HSE06 + SOC run on Cs3OCl (Pnma), electrons finished: Seebeck coefficient at 900 K (doping 1e+18 per cm³) = -512 μV/K, Seebeck coefficient at 900 K (doping 1e+19 per cm³) = -316 μV/K, Seebeck coefficient at 900 K (doping 1e+20 per cm³) = -137 μV/K
r²SCAN + SOC run on Ge2SSe (P2_1/m), holes in the valence band (remark: The undoped crystal's own electrons and holes change the coefficient by 10 μV/K or more up to 10¹⁸ per cm³ at 900 K, and the second set's often at heavier doping and lower temperature too. Those values hang on the gap, and on giving electrons and holes the same relaxation time. r2SCAN usually makes a gap too narrow. HSE06 gives these bands a gap of 1.52 eV) finished: Seebeck coefficient at 900 K (doping 1e+18 per cm³) = 662 μV/K, Seebeck coefficient at 900 K (doping 1e+19 per cm³) = 511 μV/K, Seebeck coefficient at 900 K (doping 1e+20 per cm³) = 316 μV/K, Seebeck coefficient at 900 K (doping 1e+21 per cm³) = 137 μV/K
r²SCAN + SOC run on zinc-blende BP (F-43m), holes finished: Seebeck coefficient at 900 K (doping 1e+18 per cm³) = 658 μV/K, Seebeck coefficient at 900 K (doping 1e+19 per cm³) = 461 μV/K, Seebeck coefficient at 900 K (doping 1e+20 per cm³) = 267 μV/K, Seebeck coefficient at 900 K (doping 1e+21 per cm³) = 101 μV/K
r²SCAN + SOC run on uranium oxytetrafluoride (UOF4) (R3m), conduction electrons (remark: The electrons are so heavy that they may hop rather than move in bands, which the calculation assumes) finished: Seebeck coefficient at 900 K (doping 1e+18 per cm³) = -887 μV/K, Seebeck coefficient at 900 K (doping 1e+19 per cm³) = -688 μV/K, Seebeck coefficient at 900 K (doping 1e+20 per cm³) = -490 μV/K, Seebeck coefficient at 900 K (doping 1e+21 per cm³) = -291 μV/K
r²SCAN + SOC run on Mg2O5Te (C2/c), conduction electrons finished: Seebeck coefficient at 900 K (doping 1e+18 per cm³) = -542 μV/K, Seebeck coefficient at 900 K (doping 1e+19 per cm³) = -345 μV/K, Seebeck coefficient at 900 K (doping 1e+20 per cm³) = -163 μV/K
r²SCAN + SOC run on CuSSe2SrY (Cmcm), holes in the valence band finished: Seebeck coefficient at 900 K (doping 1e+18 per cm³) = 706 μV/K, Seebeck coefficient at 900 K (doping 1e+19 per cm³) = 511 μV/K, Seebeck coefficient at 900 K (doping 1e+20 per cm³) = 318 μV/K, Seebeck coefficient at 900 K (doping 1e+21 per cm³) = 151 μV/K
r²SCAN + SOC run on MoSe2Te6W3 (P3m1), conduction electrons (remark: The undoped crystal's own electrons and holes change the coefficient by 10 μV/K or more up to 10¹⁸ per cm³ at 300 K, up to 10¹⁹ at 600 K and up to 10²⁰ at 900 K, and the second set's often at heavier doping and lower temperature too. Those values hang on the gap, and on giving electrons and holes the same relaxation time. r2SCAN usually makes a gap too narrow. HSE06 gives these bands a gap of 0.30 eV) finished: Seebeck coefficient at 900 K (doping 1e+18 per cm³) = -53 μV/K, Seebeck coefficient at 900 K (doping 1e+19 per cm³) = -75 μV/K, Seebeck coefficient at 900 K (doping 1e+20 per cm³) = -126 μV/K
r²SCAN + SOC run on lanthanum fluorosulfide (LaSF) (P4/nmm), conduction electrons finished: Seebeck coefficient at 900 K (doping 1e+18 per cm³) = -556 μV/K, Seebeck coefficient at 900 K (doping 1e+19 per cm³) = -359 μV/K, Seebeck coefficient at 900 K (doping 1e+20 per cm³) = -174 μV/K
r²SCAN + SOC run on PtGeSe3 (C2/m), holes (remark: The undoped crystal's own electrons and holes change the coefficient by 10 μV/K or more up to 10¹⁸ per cm³ at 900 K, and the second set's often at heavier doping and lower temperature too. Those values hang on the gap, and on giving electrons and holes the same relaxation time. r2SCAN usually makes a gap too narrow. HSE06 gives these bands a gap of 1.34 eV) finished: Seebeck coefficient at 900 K (doping 1e+18 per cm³) = 287 μV/K, Seebeck coefficient at 900 K (doping 1e+19 per cm³) = 423 μV/K, Seebeck coefficient at 900 K (doping 1e+20 per cm³) = 236 μV/K, Seebeck coefficient at 900 K (doping 1e+21 per cm³) = 78 μV/K
r²SCAN + SOC run on rubidium hexafluoroarsenate (RbAsF6) (R-3), holes in the valence band (remark: The holes are so heavy that they may hop rather than move in bands, which the calculation assumes) finished: Seebeck coefficient at 900 K (doping 1e+18 per cm³) = 938 μV/K, Seebeck coefficient at 900 K (doping 1e+19 per cm³) = 740 μV/K, Seebeck coefficient at 900 K (doping 1e+20 per cm³) = 541 μV/K, Seebeck coefficient at 900 K (doping 1e+21 per cm³) = 342 μV/K
r²SCAN + SOC run on CsH4LiN2O6S2 (P-1), conduction electrons finished: Seebeck coefficient at 900 K (doping 1e+18 per cm³) = -555 μV/K, Seebeck coefficient at 900 K (doping 1e+19 per cm³) = -358 μV/K, Seebeck coefficient at 900 K (doping 1e+20 per cm³) = -173 μV/K
r²SCAN + SOC run on CdCu2S3SeSn (Cm), holes in the valence band (remark: The undoped crystal's own electrons and holes change the coefficient by 10 μV/K or more up to 10¹⁸ per cm³ at 300 K, up to 10¹⁹ at 600 K and up to 10²⁰ at 900 K, and the second set's often at heavier doping and lower temperature too. Those values, of which some even have their sign reversed, hang on the gap, and on giving electrons and holes the same relaxation time. r2SCAN usually makes a gap too narrow. HSE06 gives these bands a gap of 0.97 eV) finished: Seebeck coefficient at 900 K (doping 1e+18 per cm³) = -81 μV/K, Seebeck coefficient at 900 K (doping 1e+19 per cm³) = -6 μV/K, Seebeck coefficient at 900 K (doping 1e+20 per cm³) = 306 μV/K, Seebeck coefficient at 900 K (doping 1e+21 per cm³) = 173 μV/K
HSE06 + SOC run on MgCd4O5 (I-4), electrons finished: Seebeck coefficient at 900 K (doping 1e+18 per cm³) = -451 μV/K, Seebeck coefficient at 900 K (doping 1e+19 per cm³) = -258 μV/K, Seebeck coefficient at 900 K (doping 1e+20 per cm³) = -100 μV/K
r²SCAN + SOC run on AgAs2In3S2 (P-4m2), conduction electrons (remark: The undoped crystal's own electrons and holes change the coefficient by 10 μV/K or more up to 10¹⁸ per cm³ at 600 K and up to 10¹⁹ at 900 K, and the second set's often at heavier doping and lower temperature too. Those values hang on the gap, and on giving electrons and holes the same relaxation time. r2SCAN usually makes a gap too narrow. HSE06 gives these bands a gap of 0.66 eV) finished: Seebeck coefficient at 900 K (doping 1e+18 per cm³) = -114 μV/K, Seebeck coefficient at 900 K (doping 1e+19 per cm³) = -120 μV/K
HSE06 + SOC run on Nb3TeCl7 (P-3m1), electrons (remark: The electrons are so heavy that they may hop rather than move in bands, which the calculation assumes) finished: Seebeck coefficient at 900 K (doping 1e+18 per cm³) = -777 μV/K, Seebeck coefficient at 900 K (doping 1e+19 per cm³) = -590 μV/K, Seebeck coefficient at 900 K (doping 1e+20 per cm³) = -391 μV/K, Seebeck coefficient at 900 K (doping 1e+21 per cm³) = -185 μV/K
r²SCAN + SOC run on AgAlO4Si (I-4), holes in the valence band (remark: The holes are so heavy that they may hop rather than move in bands, which the calculation assumes) finished: Seebeck coefficient at 900 K (doping 1e+18 per cm³) = 856 μV/K, Seebeck coefficient at 900 K (doping 1e+19 per cm³) = 658 μV/K, Seebeck coefficient at 900 K (doping 1e+20 per cm³) = 459 μV/K, Seebeck coefficient at 900 K (doping 1e+21 per cm³) = 258 μV/K
HSE06 + SOC run on zinc hafnium oxide Zn2HfO4 (C2/m), holes in the valence band finished: Seebeck coefficient at 900 K (doping 1e+18 per cm³) = 826 μV/K, Seebeck coefficient at 900 K (doping 1e+19 per cm³) = 628 μV/K, Seebeck coefficient at 900 K (doping 1e+20 per cm³) = 431 μV/K, Seebeck coefficient at 900 K (doping 1e+21 per cm³) = 246 μV/K
HSE06 + SOC run on strontium calcium zinc arsenide SrCaZnAs2 (Cmc2_1), conduction electrons finished: Seebeck coefficient at 900 K (doping 1e+18 per cm³) = -544 μV/K, Seebeck coefficient at 900 K (doping 1e+19 per cm³) = -348 μV/K, Seebeck coefficient at 900 K (doping 1e+20 per cm³) = -168 μV/K
HSE06 + SOC run on AlSiP3 (Pnma), holes finished: Seebeck coefficient at 900 K (doping 1e+18 per cm³) = 481 μV/K, Seebeck coefficient at 900 K (doping 1e+19 per cm³) = 424 μV/K, Seebeck coefficient at 900 K (doping 1e+20 per cm³) = 229 μV/K, Seebeck coefficient at 900 K (doping 1e+21 per cm³) = 55 μV/K
HSE06 + SOC run on monoclinic lithium metatitanate, conduction electrons finished: Seebeck coefficient at 900 K (doping 1e+18 per cm³) = -809 μV/K, Seebeck coefficient at 900 K (doping 1e+19 per cm³) = -611 μV/K, Seebeck coefficient at 900 K (doping 1e+20 per cm³) = -413 μV/K, Seebeck coefficient at 900 K (doping 1e+21 per cm³) = -222 μV/K
HSE06 + SOC run on ClCuSe2 (P2_1/c), conduction electrons finished: Seebeck coefficient at 900 K (doping 1e+18 per cm³) = -668 μV/K, Seebeck coefficient at 900 K (doping 1e+19 per cm³) = -471 μV/K, Seebeck coefficient at 900 K (doping 1e+20 per cm³) = -279 μV/K, Seebeck coefficient at 900 K (doping 1e+21 per cm³) = -118 μV/K
HSE06 + SOC run on zinc aluminum sulfide Zn2Al2S5 (P2_1), conduction electrons finished: Seebeck coefficient at 900 K (doping 1e+18 per cm³) = -531 μV/K, Seebeck coefficient at 900 K (doping 1e+19 per cm³) = -339 μV/K, Seebeck coefficient at 900 K (doping 1e+20 per cm³) = -195 μV/K, Seebeck coefficient at 900 K (doping 1e+21 per cm³) = -105 μV/K
r²SCAN + SOC run on Cu2HgS3SeSn (Cm), holes in the valence band (remark: The undoped crystal's own electrons and holes change the coefficient by 10 μV/K or more up to 10¹⁹ per cm³ at 300 K, up to 10²⁰ at 600 K and up to 10²⁰ at 900 K, and the second set's often at heavier doping and lower temperature too. Those values, of which some even have their sign reversed, hang on the gap, and on giving electrons and holes the same relaxation time. r2SCAN usually makes a gap too narrow. HSE06 gives these bands a gap of 0.62 eV) finished: Seebeck coefficient at 900 K (doping 1e+18 per cm³) = -46 μV/K, Seebeck coefficient at 900 K (doping 1e+19 per cm³) = -23 μV/K, Seebeck coefficient at 900 K (doping 1e+20 per cm³) = 174 μV/K, Seebeck coefficient at 900 K (doping 1e+21 per cm³) = 163 μV/K
r²SCAN + SOC run on β-strontium orthosilicate, holes in the valence band (remark: The holes are so heavy that they may hop rather than move in bands, which the calculation assumes) finished: Seebeck coefficient at 900 K (doping 1e+18 per cm³) = 831 μV/K, Seebeck coefficient at 900 K (doping 1e+19 per cm³) = 633 μV/K, Seebeck coefficient at 900 K (doping 1e+20 per cm³) = 435 μV/K, Seebeck coefficient at 900 K (doping 1e+21 per cm³) = 238 μV/K
HSE06 + SOC run on Bi2Cl8Hg3S2 (C2/m), holes in the valence band finished: Seebeck coefficient at 900 K (doping 1e+18 per cm³) = 751 μV/K, Seebeck coefficient at 900 K (doping 1e+19 per cm³) = 553 μV/K, Seebeck coefficient at 900 K (doping 1e+20 per cm³) = 354 μV/K, Seebeck coefficient at 900 K (doping 1e+21 per cm³) = 156 μV/K
HSE06 + SOC run on ZrOS (P213), holes finished: Seebeck coefficient at 900 K (doping 1e+18 per cm³) = 725 μV/K, Seebeck coefficient at 900 K (doping 1e+19 per cm³) = 527 μV/K, Seebeck coefficient at 900 K (doping 1e+20 per cm³) = 333 μV/K, Seebeck coefficient at 900 K (doping 1e+21 per cm³) = 158 μV/K
r²SCAN + SOC run on NZP-type O24P6SrTi4, conduction electrons (remark: The electrons are so heavy that they may hop rather than move in bands, which the calculation assumes) finished: Seebeck coefficient at 900 K (doping 1e+18 per cm³) = -888 μV/K, Seebeck coefficient at 900 K (doping 1e+19 per cm³) = -690 μV/K, Seebeck coefficient at 900 K (doping 1e+20 per cm³) = -491 μV/K, Seebeck coefficient at 900 K (doping 1e+21 per cm³) = -293 μV/K
r²SCAN + SOC run on calcium rhodium fluoride CaRhF5 (C2/c), conduction electrons (remark: The undoped crystal's own electrons and holes change the coefficient by 10 μV/K or more up to 10¹⁸ per cm³ at 900 K, and the second set's often at heavier doping and lower temperature too. Those values hang on the gap, and on giving electrons and holes the same relaxation time. r2SCAN usually makes a gap too narrow. HSE06 gives these bands a gap of 3.11 eV) finished: Seebeck coefficient at 900 K (doping 1e+18 per cm³) = -715 μV/K, Seebeck coefficient at 900 K (doping 1e+19 per cm³) = -594 μV/K, Seebeck coefficient at 900 K (doping 1e+20 per cm³) = -396 μV/K, Seebeck coefficient at 900 K (doping 1e+21 per cm³) = -194 μV/K
r²SCAN + SOC run on gallium(III) sulfide (Ga2S3) (Imm2), holes in the valence band finished: Seebeck coefficient at 900 K (doping 1e+18 per cm³) = 722 μV/K, Seebeck coefficient at 900 K (doping 1e+19 per cm³) = 524 μV/K, Seebeck coefficient at 900 K (doping 1e+20 per cm³) = 327 μV/K, Seebeck coefficient at 900 K (doping 1e+21 per cm³) = 139 μV/K
r²SCAN + SOC run on wurtzite aluminum phosphide (P6_3mc), conduction electrons finished: Seebeck coefficient at 900 K (doping 1e+18 per cm³) = -704 μV/K, Seebeck coefficient at 900 K (doping 1e+19 per cm³) = -506 μV/K, Seebeck coefficient at 900 K (doping 1e+20 per cm³) = -313 μV/K, Seebeck coefficient at 900 K (doping 1e+21 per cm³) = -145 μV/K
r²SCAN + SOC run on barite-type barium tetrafluoroberyllate, conduction electrons finished: Seebeck coefficient at 900 K (doping 1e+18 per cm³) = -558 μV/K, Seebeck coefficient at 900 K (doping 1e+19 per cm³) = -361 μV/K, Seebeck coefficient at 900 K (doping 1e+20 per cm³) = -176 μV/K
r²SCAN + SOC run on BaPd(SO4)2 (C2/m), electrons finished: Seebeck coefficient at 900 K (doping 1e+18 per cm³) = -776 μV/K, Seebeck coefficient at 900 K (doping 1e+19 per cm³) = -583 μV/K, Seebeck coefficient at 900 K (doping 1e+20 per cm³) = -384 μV/K, Seebeck coefficient at 900 K (doping 1e+21 per cm³) = -178 μV/K